transition-state theory on optB88-vdW//r2SCAN+rVV10 (no better than guessing on published processes) predicts that the initial uptake of HfI4 with no inhibitor on bare Ru(0001) versus amorphous HfO2 with 6.7 OH per nm² (precursor at 10 Pa) (remark: r2SCAN+rVV10 missed its lab check on sticking probabilities; first steps on ideal surfaces, not a film's selectivity; one patch of a glass that a learned potential made; this approach missed its lab check on selectivity; uptake on HfO2 may be too high; uptake on Ru(0001) may be too high) has a base-10 logarithm of the uptake rate on Ru(0001) relative to HfO2 at 150 °C of 0.0, a base-10 logarithm of the uptake rate on Ru(0001) relative to HfO2 at 250 °C of 0.0 and a base-10 logarithm of the uptake rate on Ru(0001) relative to HfO2 at 350 °C of 0.0.